Calculated properties

Nd2S5Sn (space group Pbam)
functional: DFT (PBE)
ΔH_f: -1.44 eV per atom